Simulation summary

crystal & symmetry & system & functional & result \\
\hline
K$_2$SnO$_3$ & Pnma, no. 62 & - & r2SCAN+rVV10 & lattice thermal conductivity along a at 300 K by the Boltzmann equation in r2SCAN 2.48 W/(m K); lattice thermal conductivity along b at 300 K by the Boltzmann equation in r2SCAN 1.39 W/(m K); lattice thermal conductivity along c at 300 K by the Boltzmann equation in r2SCAN 1.07 W/(m K); free path beyond which half of the heat is carried at 300 K by the Boltzmann equation in r2SCAN 4.0 nm; mean lattice thermal conductivity with one isotope of each element at 300 K by the Boltzmann equation in r2SCAN 1.66 W/(m K); share of the heat-carrying phonons' scattering that is by four-phonon collisions at 300 K by the Boltzmann equation in r2SCAN 17.3 % \\
Ta3P & P42/n & - & r2SCAN meta-GGA & bulk modulus 231 GPa \\
Zr$_3$NiC & Cmcm, no. 63 & (011) facet, spin-restricted & r2SCAN meta-GGA & work function 3.7 eV \\
Ca$_2$Al$_2$Sn$_2$O$_9$ & Pbcn, no. 60 & - & r2SCAN with the gap of HSE06, with independent particles & highest principal long-wave refractive index 1.80; energy of the single oscillator that stands for its dispersion 10.9 eV \\
Sn$_3$WO$_6$ & C2/c, no. 15 & - & r2SCAN meta-GGA & static dielectric constant 29 \\
ScGa$_3$N$_4$ & Cm, no. 8 & - & HSE06 with independent particles & Abbe number on HSE06's bands 23.5; electronic permittivity by independent particles on HSE06's bands 5.02; absorption coefficient at 248 nm on HSE06's bands 11.69 per μm \\
cubic sodium tungsten bronze (NaWO$_3$) & - & - & r2SCAN meta-GGA & density 7.27 g/cm³; energy above competing phases 4 meV/atom; cohesive energy 5.80 eV/atom; states at Fermi level 0.19 per eV per atom \\
Sc$_3$MgAg$_4$ & P4/mmm, no. 123 & - & DFT (PBEsol) & bulk modulus 86 GPa \\
NaLiZn$_3$O$_4$ & Cm, no. 8 & - & r2SCAN meta-GGA & lattice thermal conductivity in its best direction at 300 K by the Boltzmann equation in r2SCAN 3.85 W/(m K) \\
Ba$_3$CaGa$_3$ & P6$_3$/mmc, no. 194 & - & r2SCAN, from the Fermi surface & mean plasma frequency 1.82 eV \\
Ba$_2$BiNbO$_6$ & R$\bar{3}$, no. 148 & - & r2SCAN meta-GGA & formation energy -2.7 eV/atom \\
CdZn$_2$O$_3$ & Cc, no. 9 & temperature: 300, mass of: O, mass: 48.0 & Boltzmann equation in r2SCAN, with O's mass set to 48 & share of the lattice thermal conductivity that is tunnelling between modes at 300 K by the Boltzmann equation in r2SCAN, with one element's mass changed 3.01 %; share of the heat-carrying phonons' scattering that is by four-phonon collisions at 300 K by the Boltzmann equation in r2SCAN, with one element's mass changed 10.5 %; free path beyond which half of the heat is carried at 300 K by the Boltzmann equation in r2SCAN, with one element's mass changed 42.5 nm; lattice thermal conductivity along a at 300 K by the Boltzmann equation in r2SCAN, with one element's mass changed 8.39 W/(m K); lattice thermal conductivity along b at 300 K by the Boltzmann equation in r2SCAN, with one element's mass changed 7.09 W/(m K); lattice thermal conductivity along c at 300 K by the Boltzmann equation in r2SCAN, with one element's mass changed 8.25 W/(m K) \\